We ran LAK on r2SCAN geometries on an O atom (bonded to 1 In and 2 Ga; 2.43 Å from the defect) at an O vacancy holding two H (charge +2; as one H on metal and a hydroxyl; the missing O was bonded to 1 In, 1 Ga and 1 Zn; nearest metals Zn at 1.9 Å, Ga at 1.9 Å, In at 2.3 Å, Ga at 3.3 Å and In at 3.7 Å) in non-crystalline In–Ga–Zn oxide with [In]:[Ga]:[Zn] = 3:2:1 (remark: such values missed their lab check; a learned potential made the glass) and found that its quadrupole coupling C_Q of ¹⁷O is 5.31 MHz. When an O atom (bonded to 4 In; 3.54 Å from the defect) at an O vacancy (charge +2; the missing O was bonded to 3 In; nearest metals In at 2.3 Å, In at 2.4 Å, In at 3.3 Å, In at 3.4 Å and In at 4.0 Å) in glassy In2O3 is calculated with HSE06 on r2SCAN geometries (remark: such values missed their lab check; a learned potential made the glass; includes a lasting rearrangement of the glass), the quadrupole coupling C_Q of ¹⁷O is 2.70 MHz.